Computed values

Crystal	Space group	Theory	Bulk modulus B_0 [GPa]
ordered CsRbTe0.75Se0.25	I4mm	GGA-PBEsol	13
ordered CaPdAl2Si0.5Ge0.5	Amm2	HSE	88